FeBe (P4/mmm, tetragonal), (110) surface plane by r2SCAN → work function Φ 4.53 eV
Mo3CoPt2 (Pmma, orthorhombic) by PBEsol → bulk modulus 298 GPa
DyAl3C3 (Pbca, orthorhombic), (011) surface plane by r2SCAN+rVV10 (remark: perhaps lowered by a distortion) → specific surface energy 2.33 J m⁻²
KLuTe2 (R-3m), (0001) surface by r2SCAN → specific surface energy 0.44 J m⁻²
Ta8SeS (Cm) by r2SCAN → bulk modulus 144 GPa
MoPt3 (C2/m, monoclinic) by PBEsol → density ρ 18.95 g cm⁻³, ΔE vs. competing phases 3 meV/atom, Fermi-level density of states 0.68 per eV per atom
TaNiGa (F-43m) by r2SCAN → E_f -0.40 eV per atom
La3Sb2Te3 (P63/mcm, hexagonal) by PBEsol → density ρ 7.04 g cm⁻³, ΔE vs. competing phases 123 meV/atom, Fermi-level density of states 0.64 per eV per atom
MgNbO3 (P-1), no spin by r2SCAN → volume 11.1 Å³ per atom
InTh4Te3 (Im-3m) by r2SCAN+rVV10 → density ρ 10.32 g cm⁻³, ΔE vs. competing phases 98 meV/atom, cohesive energy (E_coh) 5.36 eV per atom, Fermi-level density of states 0.63 per eV per atom
MnCo3Si6 (P-3m1, trigonal), neutral point defect V_Mn, μ_Mn at the Mn-rich limit by r2SCAN → defect formation energy -0.11 eV
potassium chloride (F-43m, cubic) by r2SCAN+rVV10 → density ρ 1.47 g cm⁻³, cohesive energy (E_coh) 3.23 eV per atom [experiment: KCl (Fm-3m): cohesive energy 647.67 kJ/mol (enthalpy of atomisation at 298.15 K); KCl (sylvite, Fm-3m): density 1.99 g/cm³ (specific gravity)]
MnSiAs2O6 (P-1), element: Mn by PBEsol+U+V → average Hubbard interaction ⟨U⟩ by the linear-response (LR) method 6.92 eV, linear-response inter-site V averaged over the ligands 1.20 eV, d-projected weight at the valence-band maximum (VBM) within PBEsol+U+V 6 %
SnSeS (Pnma, orthorhombic), point defect Ag_i by r2SCAN+rVV10 (remark: may include the filling of a band) → binding energy for single-Ag insertion -0.47 eV
AlB2-type vanadium diboride, (10-11) surface plane by r2SCAN → specific surface energy 2.14 J m⁻²
ScZrGe2 (I41md) by r2SCAN+rVV10 → shear modulus 68 GPa, elastic modulus (E) 170 GPa